{"formula": "the gas-phase dissociative ionization e⁻ + Te(tBu) → Te⁺ + tBu + 2 e⁻", "xc": "B2GP-PLYP-D3(BJ)//ωB97X-D3(BJ)", "remark": "not checked against measurements", "thermochemical threshold energy at 0 K [eV]": 10.88}
{"formula": "gas-phase ion-pair formation e⁻ + InMe2(Me-amd) → InMe2⁺ + Me-amd⁻ + e⁻", "case": "Me-amd: N,N'-dimethylacetamidinato", "xc": "PBE0-D3(BJ)//ωB97X-D3(BJ)", "remark": "not checked against measurements", "thermochemical threshold energy at 0 K [eV]": 7.72}
{"formula": "e + CaI → Ca+ + I- + e (ion-pair production, gas phase)", "xc": "CCSD(T)//ωB97X-D3(BJ)", "remark": "not checked against measurements", "thermochemical threshold energy at 0 K [eV]": 5.84}
{"formula": "the gas-phase ion-pair formation e⁻ + BiPh → Bi⁺ + Ph⁻ + e⁻", "xc": "B2GP-PLYP-D3(BJ)//ωB97X-D3(BJ)", "remark": "not checked against measurements; an atom's spin-orbit lowering may be too small", "thermochemical threshold energy at 0 K [eV]": 8.52}
{"formula": "the gas-phase dissociative ionization e⁻ + BOCl2 → BOCl + Cl⁺ + 2 e⁻", "xc": "CCSD(T)//ωB97X-D3(BJ)", "remark": "not checked against measurements", "thermochemical threshold energy at 0 K [eV]": 13.86}
{"formula": "e + HfI → Hf+ + I- + e (ion-pair production, gas phase)", "xc": "r2SCAN-D4//ωB97X-D3(BJ)", "remark": "not checked against measurements; an atom's spin-orbit lowering may be too small", "thermochemical threshold energy at 0 K [eV]": 7.04}
{"formula": "dissociative electron ionisation of an isolated TeH(SH) molecule into TeH⁺, neutral SH and 2 outgoing electrons", "xc": "B2GP-PLYP-D3(BJ)//ωB97X-D3(BJ)", "remark": "not checked against measurements", "thermochemical threshold energy at 0 K [eV]": 11.04}
{"formula": "EI fragmentation GaCl₃(OH₂) + e⁻ → [H₂O]⁺ + GaCl₃ + 2e⁻ (gas phase)", "xc": "r2SCAN-D4//ωB97X-D3(BJ)", "remark": "not checked against measurements", "thermochemical threshold energy at 0 K [eV]": 13.18}
{"formula": "gas-phase ion-pair formation e⁻ + SiHEt2 → SiEt2⁺ + H⁻ + e⁻", "xc": "PBE0-D3(BJ)//ωB97X-D3(BJ)", "remark": "not checked against measurements", "thermochemical threshold energy at 0 K [eV]": 9.60}
{"formula": "gas-phase dissociative ionization e⁻ + GeMe3(NCO) → GeMe3 + NCO⁺ + 2 e⁻", "xc": "B2GP-PLYP-D3(BJ)//ωB97X-D3(BJ)", "remark": "not checked against measurements", "thermochemical threshold energy at 0 K [eV]": 16.40}
{"formula": "gas-phase dissociative ionization e⁻ + AlMe3(CO) → AlMe3 + CO⁺ + 2 e⁻", "xc": "B2GP-PLYP-D3(BJ)//ωB97X-D3(BJ)", "remark": "not checked against measurements", "thermochemical threshold energy at 0 K [eV]": 14.32}
{"formula": "gas-phase dissociative ionization e⁻ + IrMeCl2 → IrMeCl⁺ + Cl + 2 e⁻", "xc": "B2GP-PLYP-D3(BJ)//ωB97X-D3(BJ)", "remark": "not checked against measurements", "thermochemical threshold energy at 0 K [eV]": 12.23}
{"formula": "the gas-phase dissociative electron attachment e⁻ + PtBr4 → PtBr3 + Br⁻", "xc": "B2GP-PLYP-D3(BJ)//ωB97X-D3(BJ)", "remark": "not checked against measurements; a ground state's spin is unsure", "thermochemical threshold energy at 0 K [eV]": -1.48}
{"formula": "gas-phase dissociative electron attachment e⁻ + AlEt3 → AlEt2 + C2H5⁻", "xc": "CCSD(T)//ωB97X-D3(BJ)", "remark": "not checked against measurements", "thermochemical threshold energy at 0 K [eV]": 3.51}
{"formula": "the gas-phase ion-pair formation e⁻ + AlH2(SMe) → AlH(SMe)⁺ + H⁻ + e⁻", "xc": "PBE0-D3(BJ)//ωB97X-D3(BJ)", "remark": "not checked against measurements", "thermochemical threshold energy at 0 K [eV]": 9.77}
{"formula": "gas-phase dissociative electron attachment e⁻ + Ta(NEt2)2 → Ta(NEt2)⁻ + NEt2", "xc": "ωB97M-V//ωB97X-D3(BJ)", "remark": "not checked against measurements", "thermochemical threshold energy at 0 K [eV]": 3.75}
{"formula": "the gas-phase ion-pair formation e⁻ + HfF4(NMe3) → HfF3(NMe3)⁺ + F⁻ + e⁻", "xc": "B2GP-PLYP-D3(BJ)//ωB97X-D3(BJ)", "remark": "not checked against measurements", "thermochemical threshold energy at 0 K [eV]": 8.99}
{"formula": "gas-phase dissociative ionization e⁻ + SiMe2(NC4H8) → SiMe(NC4H8)⁺ + CH3 + 2 e⁻", "case": "ligand: pyrrolidino", "xc": "B2GP-PLYP-D3(BJ)//ωB97X-D3(BJ)", "remark": "not checked against measurements", "thermochemical threshold energy at 0 K [eV]": 9.33}
{"formula": "the gas-phase dissociative electron attachment e⁻ + SeO2F → SeO2⁻ + F", "xc": "r2SCAN-D4//ωB97X-D3(BJ)", "remark": "not checked against measurements", "thermochemical threshold energy at 0 K [eV]": 0.13}
{"formula": "RuOCl₂⁺ formation from gas-phase RuO₂Cl₂ (e⁻ + RuO₂Cl₂ → RuOCl₂⁺ + O + 2e⁻)", "xc": "CCSD(T)//ωB97X-D3(BJ)", "remark": "not checked against measurements; some of this molecule's thresholds have a large triples correction", "thermochemical threshold energy at 0 K [eV]": 13.69}
{"formula": "gas-phase ion-pair formation e⁻ + CH2=C=O → CH2C⁺ + O⁻ + e⁻", "case": "parent molecule: ketene", "xc": "B2GP-PLYP-D3(BJ)//ωB97X-D3(BJ)", "remark": "not checked against measurements", "thermochemical threshold energy at 0 K [eV]": 17.21}
{"formula": "ionizing collision of an electron with a free MoO₂Cl₂ molecule producing MoO₂Cl + Cl⁺ + 2e", "xc": "CCSD(T)//ωB97X-D3(BJ)", "remark": "not checked against measurements; some of this molecule's thresholds have a large triples correction", "thermochemical threshold energy at 0 K [eV]": 17.09}
{"formula": "ionizing collision of an electron with a free CHFCl molecule producing CHF + Cl⁺ + 2e", "xc": "CCSD(T)//ωB97X-D3(BJ)", "remark": "not checked against measurements", "thermochemical threshold energy at 0 K [eV]": 16.26}
{"formula": "gas-phase dissociative ionization e⁻ + SiH(NMe2)3 → Si(NMe2)3⁺ + H + 2 e⁻", "xc": "ωB97M-V//ωB97X-D3(BJ)", "remark": "not checked against measurements", "thermochemical threshold energy at 0 K [eV]": 8.83}
{"formula": "the gas-phase dissociative ionization e⁻ + HfF3(NH2) → HfF3 + NH2⁺ + 2 e⁻", "xc": "PBE0-D3(BJ)//ωB97X-D3(BJ)", "remark": "not checked against measurements", "thermochemical threshold energy at 0 K [eV]": 15.60}
{"formula": "gas-phase dissociative ionization e⁻ + SiH(NMe2)2 → SiH(NMe2) + NMe2⁺ + 2 e⁻", "xc": "B2GP-PLYP-D3(BJ)//ωB97X-D3(BJ)", "remark": "not checked against measurements; a ground state's spin is unsure; the ion is taken intact, though it has a lower isomer", "thermochemical threshold energy at 0 K [eV]": 11.04}
{"formula": "gas-phase dissociative ionization e⁻ + HfEtCl3 → HfCl3⁺ + C2H5 + 2 e⁻", "xc": "CCSD(T)//ωB97X-D3(BJ)", "remark": "not checked against measurements", "thermochemical threshold energy at 0 K [eV]": 10.96}
{"formula": "gas-phase DEA reaction CHI + e⁻ → CH⁻ + I", "xc": "B2GP-PLYP-D3(BJ)//ωB97X-D3(BJ)", "remark": "not checked against measurements; a ground state's spin is unsure", "thermochemical threshold energy at 0 K [eV]": 1.42}
{"formula": "the gas-phase dissociative ionization e⁻ + MgH(tBu) → Mg(tBu) + H⁺ + 2 e⁻", "xc": "r2SCAN-D4//ωB97X-D3(BJ)", "remark": "not checked against measurements", "thermochemical threshold energy at 0 K [eV]": 16.31}
{"formula": "gas-phase ion-pair formation e⁻ + CF3C≡CF → CF3CC⁺ (rearranged) + F⁻ + e⁻", "case": "parent molecule: tetrafluoropropyne", "xc": "CCSD(T)//ωB97X-D3(BJ)", "remark": "not checked against measurements", "thermochemical threshold energy at 0 K [eV]": 12.39}
{"formula": "gas-phase negative ion formation via e⁻ + C₂H₅F → C₂H₅ + F⁻", "case": "parent molecule: fluoroethane", "xc": "CCSD(T)//ωB97X-D3(BJ)", "remark": "not checked against measurements", "thermochemical threshold energy at 0 K [eV]": 1.45}
{"formula": "gas-phase dissociative electron attachment e⁻ + HfCpF → HfCp⁻ + F", "xc": "r2SCAN-D4//ωB97X-D3(BJ)", "remark": "not checked against measurements", "thermochemical threshold energy at 0 K [eV]": 6.49}